DFT results

rev-vdW-DF2 predicts that 4-methylamino-3-penten-2-one adsorbed on bare Cu(111) (adsorbed without dissociation, 1.14/nm²) has a shortest bond from adsorbate O to surface Cu of 2.18 Å.